Simulation summary

Within PBEsol ΔSCF on r²SCAN+rVV10 geometries, a C atom (in C4H12N, which has no bond to the surface; bonded to 3 H and C; one of 3 alike) of reacted tBuNH2 (turned into C4H12N (with H from the slab, with no bond to the surface)) on a-SiO2 with OH coverage of 4.1 nm⁻² (adsorbate coverage of 0.69 per nm²) (remark: its lab check passed, but had no case like this; one small patch, and a learned potential made the glass; the surface is metastable, as it has a lower form; other products may be lower) is found to have a C 1s core ionization energy (relative to the vacuum level of the surface with no adsorbate, calibrated using one experimental peak) of 290.71 eV.
A C atom (in C4H12N2Si; bonded to 3 H and N; C-N 1.48 Å; one of 2 alike) of reacted SiH2(NMe2)2 (split into C4H12N2Si (on O and Ru) and 2 × H (on Ru)) on Ru(0001), with a quarter layer of O in hcp hollows (2×2) (coverage 0.99 per nm²) was studied in PBEsol ΔSCF on r²SCAN+rVV10 geometries (remark: its lab check passed, but had no case like this; other products may be lower), where its carbon 1s electron binding energy below the Fermi level after calibration against a single experimental peak equals 285.07 eV.
A C atom (in C2H6In; bonded to 3 H and In, and to Mo of the surface) of the adsorbed product of the step InMe3 → InMe2* + Me* on clean Mo(110) (adsorbate coverage of 0.89 per nm²) was studied in PBEsol ΔSCF on r²SCAN+rVV10 geometries (remark: its lab check passed, but had no case like this; the product may have lower forms), where its carbon 1s electron binding energy below the Fermi level after calibration against a single experimental peak equals 283.36 eV.
Within r²SCAN ΔSCF on r²SCAN+rVV10 geometries, a C atom (in C5H8O2; bonded to H and 2 C) of reacted acetylacetone (enol) (inserted into a surface Si-Si bond) on silicon (100) surface (2×1) whose dimers each carry one hydrogen atom and one NH2 group, with all the groups on the same side of the row (adsorbate coverage of 0.85 per nm²) (remark: other products may be lower) is found to have a C 1s core ionization energy (relative to the vacuum level of the surface with no adsorbate, calibrated using one experimental peak) of 288.20 eV.
A C atom (bonded to 3 H and N; C-N 1.49 Å) of intact adsorbed SiMe3(NMe2) on bare monoclinic HfO2(-111) (coverage 0.76 per nm²) was studied in PBEsol ΔSCF on r²SCAN+rVV10 geometries (remark: its lab check passed, but had no case like this), where its C 1s core ionization energy (relative to the vacuum level of the surface with no adsorbate, calibrated using one experimental peak) equals 290.72 eV.